HfZrO4 (space group Pc, no. 7), F(O)–Ti(Hf) center, polar orthorhombic phase, Hf and Zr in alternate (001) planes, charge -1, spin 1, on the O site with 2 Hf and 1 Zr at a mean 2.11 Å, about C1 symmetry, nucleus: Hf with 7 O at 2.06 to 2.29 Å, 3.5 Å from the atom with the most spin; DFT-HSE06 (remark: hardly checked against measurements for such a metal; the isotropic part lacks core polarization); ¹⁷⁷Hf isotropic hyperfine parameter a_iso: 2.91 MHz; axial part (A∥ − A_iso)/2 of the ¹⁷⁷Hf hyperfine tensor: 0.13 MHz
polar orthorhombic HfO2 (space group Pca21, no. 29), C(O)–Ti(Hf) center, charge +1, spin 1/2, on the O site with 3 Hf at a mean 2.10 Å, about C1 symmetry, nucleus: Hf with 7 O at 2.09 to 2.27 Å, 3.11 Å from the atom with the most spin; PBEsol on HSE06 geometries (remark: hardly checked against measurements for such a metal; this charge is never the stable one; the electron may be partly the host's own; the isotropic part lacks core polarization); ¹⁷⁷Hf isotropic hyperfine parameter a_iso: 21.3 MHz; axial part (A∥ − A_iso)/2 of the ¹⁷⁷Hf hyperfine tensor: 1.71 MHz
HfSiO4 (space group I41/amd, no. 141), Fe(Hf) defect, charge 0, spin 3, about C1 symmetry, nucleus: Hf with 8 O at 2.07 to 2.29 Å, 3.83 Å from the atom with the most spin; r2SCAN on HSE06 geometries (remark: hardly checked against measurements for such a metal; the ground state is unsure; the isotropic part lacks core polarization); ¹⁷⁷Hf isotropic hyperfine parameter a_iso: -2.70 MHz; axial part (A∥ − A_iso)/2 of the ¹⁷⁷Hf hyperfine tensor: -0.14 MHz